Computed values

Q: What does r2SCAN meta-GGA give for diffusion of the pair of substitutional B and a vacancy on Si sites in bulk C54 TiSi2 (remark: this method missed its lab check)?
A: The activation energy for migration is 0.97 eV.

Task: estimate the r2SCAN meta-GGA result for K migration by the vacancy mechanism in OsAl (Pm-3m) (on Al's site, paired with a vacancy of Al) (remark: not checked against measurements; activation energies built on it missed their lab check).
Answer: migration energy for three-dimensional diffusion 4.35 eV and maximum saddle-point energy of the dopant-moving jumps, with the lowest dopant–vacancy pair as zero 4.35 eV

Task: estimate the DFT (PBEsol) result for diffusion of the pair of substitutional Ru and a vacancy on Si sites along the (112)[1-10] symmetric tilt grain boundary in C11b WSi2 (remark: not checked against measurements).
Answer: diffusion barrier along [1-10] 2.38 eV, diffusion barrier along [11-1] 2.57 eV, lowest activation energy for migration along the boundary minus that in the bulk 1.45 eV and migration barrier in the easiest direction minus the bulk's, plus the segregation energy -1.30 eV

Task: estimate the RPBE result for diffusion of the pair of substitutional Ru and a vacancy on Al sites along the Σ3 (112)[1-10] symmetric tilt grain boundary in L12 Al3Sc (remark: not checked against measurements).
Answer: diffusion barrier along [1-10] 1.35 eV, diffusion barrier along [11-1] 1.57 eV, lowest activation energy for migration along the boundary minus that in the bulk -0.48 eV and migration barrier in the easiest direction minus the bulk's, plus the segregation energy -0.81 eV

Q: What does optB86b-vdW on r2SCAN geometries give for Ni migration by the vacancy mechanism in Ru2Al3 (I4/mmm) (on Ru's site, paired with a vacancy of Ru) (remark: not checked against measurements; an upper bound; activation energies built on it missed their lab check)?
A: The E_m in the (001) plane is 3.17 eV, the upper-bound activation energy for migration in three dimensions is 5.83 eV and the maximum saddle-point energy of the dopant-moving jumps, with the lowest dopant–vacancy pair as zero is 2.48 eV.

Task: estimate the DFT (PBEsol) result for diffusion of the Al self-interstitial along the coincidence interface of RuAl(110) with Si-terminated 3C-SiC(111) (domain-matched at 13:20 surface unit cells, 16.1° twist, SiC carrying strains of 0.8% and -1.3%) (remark: the same calculation in r2SCAN missed its lab check; an idealized interface; the defect's lowest form includes an antisite, and might come apart; a path might leave an antisite behind).
Answer: diffusion barrier along [001] 2.53 eV, diffusion barrier along [1-10] 2.53 eV, lowest activation energy for migration along the boundary minus that in the bulk 2.20 eV and migration barrier in the easiest direction minus the bulk's, plus the segregation energy -1.28 eV

Q: What does DFT (PBEsol) give for the Si vacancy on the Ca/Si-terminated (10-11) surface of R-3m CaSi2 (unreconstructed surface, lowest-energy termination) (remark: the same calculation in r2SCAN missed its lab check on pure metals' adatoms; may depend on the cell's size; this ideal face wouldn't be stable in equilibrium)?
A: The diffusion barrier E_m along [010] is 0.87 eV and the Arrhenius activation energy for diffusion (formation + migration) in direction [010], stoichiometric material at 300 °C is 1.26 eV.

Task: estimate the r2SCAN meta-GGA result for diffusion of the interstitial H in bulk CoSi2 (remark: this method missed its lab check).
Answer: activation energy for migration 0.20 eV